First-principles data

r²SCAN run on V9O17 (P-1) (remark: doubtful: the cells may differ in a second way, such as a distortion that only some of them made, so their differences needn't come from the stated change) finished: density of states within about 0.4 eV of the Fermi level = 0.390 states/eV per atom, largest spin moment on one atom = 1.258 μB